Computed values

Task: estimate the PBE result for bismuth scandate (BiScO<sub>3</sub>) [Pm-3m, no. 221] (pressure: 5 GPa) (remark: doubtful: it includes the strain energy of another functional's geometry).
Answer: relative enthalpy ΔH vs. the R3c polymorph 312.2 meV/atom

Task: estimate the PBEsol result for MgPbO<sub>3</sub> [R-3, no. 148] (pressure: 5 GPa).
Answer: relative enthalpy ΔH vs. the R3c polymorph 22.27 meV/atom